We ran r2SCAN+SOC on a neutral sulfur vacancy defect (next to 2 Ta and 1 W) in a sheet of S2Se2TaW (36-site supercell, all Δμ = 0 relative to the elemental phases) (remark: doubtful: it includes the strain energy of another functional's geometry) and found that its formation energy E_f is 3.08 eV.
When a neutral P vacancy in K4PtP2 in R-3m (28-atom cell, from the pure elements) is calculated with r2SCAN, the formation energy E_f is 2.04 eV.
We ran r2SCAN on neutral tin on the calcium site (site 1 of 4) in Ca7GeN2Sn2 in Cmmm (24-site supercell, all Δμ = 0 relative to the elemental phases) and found that its formation energy E_f is 1.82 eV.
We ran MS0 on a neutral Zn-on-Al antisite (5-fold site) in Ca2MgZn4Al3 in P-4m2 (30-atom cell, from the pure elements) (remark: doubtful: it includes the strain energy of another functional's geometry) and found that its formation energy E_f is 0.02 eV.
We ran mBEEF on neutral tin on the germanium site (site 5 of 7) in Ge11Sn in Pmm2 (Ge-rich limit, 24-atom supercell) (remark: doubtful: it includes the strain energy of another functional's geometry) and found that its formation energy E_f is -0.13 eV.
We ran optPBE-vdW on a neutral Cu vacancy (site 4 of 4) in AuCu7Sn8 in P-3m1 (48-atom cell, from the pure elements) (remark: doubtful: it includes the strain energy of another functional's geometry) and found that its formation energy E_f is 0.22 eV.
When neutral zinc on the gallium site (site 2 of 3) in AlCa2Ga4Zn3 in P-4m2 (40-site supercell, all Δμ = 0 relative to the elemental phases) is calculated with HSE06 (remark: doubtful: it includes the strain energy of another functional's geometry), the formation energy E_f is 0.24 eV.
When a neutral Cu-on-Pt antisite in Pt2CuGa in I4/mmm (32-atom cell, from the pure elements) is calculated with LDA (remark: doubtful: it includes the strain energy of another functional's geometry), the formation energy E_f is 0.83 eV.
We ran r2SCAN on neutral scandium on the selenium site in SScSe in C2/m (36-site supercell, all Δμ = 0 relative to the elemental phases) and found that its formation energy E_f is -1.33 eV.
When a neutral carbon vacancy defect (site 2 of 2) in AlC4TaTi6 in P-6m2 (48-site supercell, all Δμ = 0 relative to the elemental phases) is calculated with vdW-DF-C09 (remark: doubtful: it includes the strain energy of another functional's geometry), the formation energy E_f is 2.37 eV.
We ran HSE06 on a neutral Au-on-Ga antisite in Ba5Au2Ga in I4/mcm (32-atom cell, from the pure elements) (remark: doubtful: it includes the strain energy of another functional's geometry) and found that its formation energy E_f is -0.69 eV.
When a neutral Au vacancy in MgYAu2 in P4/mmm (32-atom cell, from the pure elements) is calculated with WC (remark: doubtful: it includes the strain energy of another functional's geometry), the formation energy E_f is 1.88 eV.
When neutral lanthanum on the magnesium site (14-fold site) in AgLa4Mg3 in P4/mmm (32-site supercell, all Δμ = 0 relative to the elemental phases) is calculated with HSE06 (remark: doubtful: it includes the strain energy of another functional's geometry), the formation energy E_f is 0.82 eV.
We ran HSE06 on a neutral native iridium interstitial in In2Ir in Fm-3m (Ir-rich limit, 24-atom supercell) (remark: doubtful: it includes the strain energy of another functional's geometry) and found that its formation energy E_f is -0.57 eV.
We ran r2SCAN+SOC on a neutral magnesium vacancy defect in La7Mg in Fm-3m (Mg-rich limit, 32-atom supercell) and found that its formation energy E_f is 1.86 eV.
When a neutral iron vacancy defect in Fe2MnRh9 in P4/mmm (48-site supercell, all Δμ = 0 relative to the elemental phases) is calculated with PBEsol (remark: not the ground state), the formation energy E_f is 2.19 eV.